First-principles data

crystal, symmetry, case, method, remark, result
corundum (Al2O3), -, "Os replacing Al, charge +3, spin 1, about C1 symmetry, nucleus: O with 1 Os at 1.94 Å and 3 Al at 1.94 to 2.15 Å, 1.94 Å from the atom with the most spin", r2SCAN on HSE06 geometries, -, e²qQ/h for ¹⁷O 3.44 MHz; Voronoi atomic spin population ρ 0.071 electrons
β-Ga2O3, C2/m, "Se on O's site, charge +1, spin 1/2, on the O site with 3 Ga at a mean 1.91 Å, about C1 symmetry, nucleus: O with 3 Ga at 1.88 to 2.03 Å, 2.56 Å from the atom with the most spin", r2SCAN on HSE06 geometries, this charge is never the stable one, e²qQ/h for ¹⁷O 3.70 MHz; Voronoi atomic spin population ρ 0.221 electrons
ferroelectric orthorhombic HfO2, -, "Ti–H complex (Ti_Hf–H_i), charge -2, spin 1/2, about C1 symmetry, nucleus: O with 2 Hf at 2.02 to 2.12 Å and 1 Ti at 2.12 Å, 2.12 Å from the atom with the most spin", r2SCAN on HSE06 geometries, the electron may be partly the host's own, e²qQ/h for ¹⁷O 1.69 MHz; Voronoi atomic spin population ρ 0.016 electrons
zircon-type ZrSiO4, -, "H–H complex (H_i–H_i), charge +1, spin 1/2, about C1 symmetry, nucleus: O with 1 Si at 1.61 Å and 2 Zr at 2.16 to 2.21 Å, 2.16 Å from the atom with the most spin", hybrid DFT (HSE06), "this charge is never the stable one; the sign means little, as η is near 1", e²qQ/h for ¹⁷O -2.78 MHz; electric field gradient asymmetry parameter 0.99
monoclinic ZrO2, -, "C–Sc complex (C_O–Sc_Zr), charge 0, spin 1/2, on the O site with 3 Zr at a mean 2.09 Å, about C1 symmetry, nucleus: O with 3 Zr at 2.01 to 2.11 Å, 2.82 Å from the atom with the most spin", r2SCAN on HSE06 geometries, this charge is never the stable one, e²qQ/h for ¹⁷O 0.75 MHz; Voronoi atomic spin population ρ 0.013 electrons
MgO, Fm-3m, "F on O's site next to Ti on Mg's site, charge 0, spin 3/2, about Cs symmetry, nucleus: O with 6 Mg at 2.09 to 2.11 Å, 3.58 Å from the atom with the most spin", r2SCAN on HSE06 geometries, -, e²qQ/h for ¹⁷O 0.29 MHz; Voronoi atomic spin population ρ 0.033 electrons
ordered Hf0.5Zr0.5O2, "Pc, #7", "W–vacancy complex (W_Hf–V_O), polar orthorhombic phase, Hf and Zr in alternate (001) planes, charge +1, spin 1/2, on the O site with 2 Hf and 2 Zr at a mean 2.19 Å, about C1 symmetry, nucleus: O with 1 W at 2.14 Å, 2 Zr at 2.16 to 2.23 Å, 1 Hf at 2.17 Å and 1 O at 2.45 Å, 2.14 Å from the atom with the most spin", r2SCAN on HSE06 geometries, -, e²qQ/h for ¹⁷O -3.21 MHz; Voronoi atomic spin population ρ 0.036 electrons
rutile SnO2, -, "Cu replacing Sn, charge 0, spin 3/2, about C2v symmetry, nucleus: O with 1 Cu at 2.01 Å and 2 Sn at 2.05 Å, 2.01 Å from the atom with the most spin, mean of 4 alike", r2SCAN on HSE06 geometries, the ground state is unsure, e²qQ/h for ¹⁷O 6.38 MHz; Voronoi atomic spin population ρ 0.194 electrons
rutile TiO2, "P4_2/mnm, #136", "Mn replacing Ti, charge -1, spin 2, about D2h symmetry, nucleus: O with 2 Ti at 1.86 to 1.87 Å and 1 Mn at 2.09 Å, 2.09 Å from the atom with the most spin, mean of 2 alike", r2SCAN on HSE06 geometries, -, e²qQ/h for ¹⁷O -1.75 MHz; Voronoi atomic spin population ρ 0.035 electrons
alpha-quartz GeO2, -, "Al–Si complex (Al_Ge–Si_Ge), charge +1, spin 1, about C1 symmetry, nucleus: O with 1 Si at 1.60 Å and 1 Ge at 1.76 Å, 5.33 Å from the atom with the most spin", r2SCAN on HSE06 geometries, -, e²qQ/h for ¹⁷O -5.93 MHz; Voronoi atomic spin population ρ 0.090 electrons
bixbyite In2O3, -, "Ag replacing In, charge -1, spin 1/2, on the In site with 6 O at a mean 2.19 Å, about C2 symmetry, nucleus: O with 1 Ag at 2.12 Å and 3 In at 2.15 to 2.20 Å, 2.12 Å from the atom with the most spin, mean of 2 alike", DD-PBE0 on HSE06 geometries, "the sign means little, as η is near 1", e²qQ/h for ¹⁷O -1.93 MHz
quartz (SiO2), "P3_221, #154", "Ga–S complex (Ga_Si–S_O), charge 0, spin 1/2, about C1 symmetry, nucleus: O with 1 Si at 1.59 Å and 1 Ga at 1.79 Å, 2.89 Å from the atom with the most spin", r2SCAN on HSE06 geometries, -, e²qQ/h for ¹⁷O -4.23 MHz; Voronoi atomic spin population ρ 0.066 electrons
cubic Y2O3, -, "Al–Al complex (Al_Y–Al_Y), charge +1, spin 1/2, on the Y site with 6 O at a mean 2.28 Å and the Y site with 6 O at a mean 2.28 Å, about C1 symmetry, nucleus: O with 1 Al at 1.97 Å and 2 Y at 2.50 to 2.52 Å, with the most spin", r2SCAN on HSE06 geometries, "a lower, rearranged state exists", e²qQ/h for ¹⁷O -12.3 MHz; Voronoi atomic spin population ρ 0.761 electrons
hexagonal La2O3, P-3m1, "Mn on La's site, charge +2, spin 1, about C3v symmetry, nucleus: O with 6 La at 2.46 to 2.86 Å, 5.83 Å from the atom with the most spin, mean of 3 alike", r2SCAN on HSE06 geometries, -, e²qQ/h for ¹⁷O 0.66 MHz; Voronoi atomic spin population ρ 0.003 electrons
hafnon (HfSiO4), -, "vanadium replacing Hf, charge 0, spin 1/2, about D2d symmetry, nucleus: O with 1 Si at 1.62 Å and 2 Hf at 2.12 to 2.26 Å, 4.04 Å from the atom with the most spin, mean of 8 alike", r2SCAN on HSE06 geometries, "the sign means little, as η is near 1", e²qQ/h for ¹⁷O -2.65 MHz
wurtzite ZnO, -, "Cu–S complex (Cu_Zn–S_O), charge +2, spin 1/2, about C1 symmetry, nucleus: O with 4 Zn at 1.97 to 2.00 Å, 2.87 Å from the atom with the most spin", r2SCAN on HSE06 geometries, -, e²qQ/h for ¹⁷O -0.69 MHz; Voronoi atomic spin population ρ 0.007 electrons